Within DD-PBE0 on HSE06 geometries, the complex formed by Fe replacing Ga and O replacing N in wurtzite GaN (charge +1, spin 5/2, about Cs symmetry, nucleus: Ga with 4 N at 1.94 to 1.96 Å, 3.18 Å from the atom with the most spin, mean of 2 alike) (remark: the isotropic part lacks core polarization) is found to have an isotropic ⁶⁹Ga hyperfine coupling a of 7.10 MHz and an axial ⁶⁹Ga hyperfine coupling b (A∥ = a + 2b) of 1.25 MHz.
The complex formed by Zn replacing Ga and H at an interstitial site in β-Ga₂O₃ (space group C2/m) (charge +1, spin 1/2, on the Ga site with 4 O at a mean 1.84 Å, about C1 symmetry, nucleus: Ga with 4 O at 1.82 to 1.87 Å, 3.25 Å from the atom with the most spin) was studied in PBEsol on HSE06 geometries (remark: the isotropic part lacks core polarization), where its isotropic ⁶⁹Ga hyperfine coupling a equals -25.6 MHz and its axial ⁶⁹Ga hyperfine coupling b (A∥ = a + 2b) equals 0.74 MHz.
Within PBEsol on HSE06 geometries, the complex formed by O replacing P and Si replacing Ga in zinc blende GaP (space group F4̄3m) (charge -1, spin 1/2, about C1 symmetry, nucleus: Ga with 3 P at 2.42 to 2.57 Å and 1 Ga at 2.81 Å, with the most spin) (remark: this charge is never the stable one; the isotropic part lacks core polarization) is found to have an isotropic ⁶⁹Ga hyperfine coupling a of 1958 MHz and an axial ⁶⁹Ga hyperfine coupling b (A∥ = a + 2b) of 10.2 MHz.